Task: estimate the r2SCAN+rVV10 result for NaAuTe (P63/mmc).
Answer: states at Fermi level 0.029 per eV per atom

Q: What does r2SCAN give for Th3Si4 (P-4m2)?
A: The states at Fermi level is 0.71 per eV per atom.

Q: What does r2SCAN give for hexagonal Ca<sub>2</sub>ZnGe<sub>3</sub> (P6<sub>3</sub>/mmc)?
A: The states at Fermi level is 0.108 per eV per atom.

Task: estimate the r2SCAN result for tetragonal niobium(IV) oxide (I4<sub>1</sub>/amd).
Answer: states at Fermi level 0.239 per eV per atom

Q: What does r2SCAN give for monoclinic AuSbTe (C2/m)?
A: The states at Fermi level is 0.292 per eV per atom.

Q: What does r2SCAN+rVV10 give for trigonal Ti<sub>2</sub>In<sub>12</sub>N (P-3m1)?
A: The states at Fermi level is 0.49 per eV per atom.